r²SCAN run on Zr2FeSb in No. 11 finished: maximum sphere-projected spin moment = 2.23 μB
r²SCAN+U run on MoSb4O12 in No. 139 finished: G = 117 GPa, E = 286 GPa, Poisson ratio (ν) = 0.22, theoretical density = 6.02 g/cm³, hydrostatic bulk modulus = 169 GPa, elastic anisotropy index Aᵁ = 0.64
r²SCAN run on Y2Ga2Al3 in No. 12 finished: stiffness coefficient c44 = 74.5 GPa, stiffness coefficient c55 = 46.1 GPa, stiffness coefficient c66 = 60.9 GPa, stiffness coefficient c15 = -1.7 GPa, stiffness coefficient c25 = 3.3 GPa, stiffness coefficient c35 = -12.0 GPa
r²SCAN+rVV10 run on KSnBr2F in No. 11 finished: conduction-band effective mass = 0.61 m0